| crystal | symmetry | theory | remark | total magnetic moment per atom [μ_B/atom] |
|---|---|---|---|---|
| orthorhombic Ac2RaS3Te3 | Pmmn | rev-vdW-DF2 | - | 0.00 |
| hexagonal CO3Sr | P63mc | r2SCAN | - | 0.00 |
| trigonal LuTiTaO6 (lutetium titanium tantalum oxide) | P3 | HSE06 | - | 0.00 |
| C14 Ir2Mg | - | r2SCAN | - | 0.00 |
| trigonal AgIPbSe | P3m1 | r2SCAN | - | 0.00 |
| orthorhombic Ho-In compound HoIn9 | Cmmm | r2SCAN | 4f moments left out | 0.00 |
| hexagonal PbI2 (lead iodide) | P63/mmc | HSE06+D3 | - | 0.00 |
| hexagonal ThBe2H2 (thorium beryllium hydride) | P6/mmm | r2SCAN | - | 0.00 |
| PN2H | Cc | r2SCAN+rVV10 | - | 0.00 |
| LaRh4Si6 | P-6m2 | r2SCAN | - | 0.00 |
| Li2AlSi2 | I41/amd | r2SCAN | - | 0.00 |
| SrPdPtH3 | I4mm | r2SCAN | - | 0.00 |
| tetragonal Cu2O2S | I-4 | r2SCAN | - | 0.00 |
| tetragonal Na-Sr-Hg compound Na2Sr2Hg | I4/mmm | PBEsol | - | 0.00 |
| cubic CaIrZnH6 (calcium iridium zinc hydride) | F-43m | r2SCAN | - | 0.10 |
| MgS | R3m | r2SCAN | - | 0.00 |
| AuBe | Pm-3m | r2SCAN | - | 0.00 |
| trigonal BrClNb2S2 | P3m1 | vdW-DF-cx | - | 0.00 |
| perovskite-type BCeRh3 | - | PBEsol | - | 0.00 |
| cubic Sc-Ni-In compound ScNi2In | Fm-3m | r2SCAN | - | 0.00 |
| rhombohedral Hg3SnF6 (mercury tin fluoride) | R-3 | rev-vdW-DF2 | - | 0.00 |
| trigonal K2MgRuH6 (potassium magnesium ruthenium hydride) | P-3m1 | rev-vdW-DF2 | - | 0.00 |
| orthorhombic ZnGa2SnP4 (zinc gallium tin phosphide) | Pmm2 | HSE06 | - | 0.00 |
| AgGa | Pnma | r2SCAN | - | 0.00 |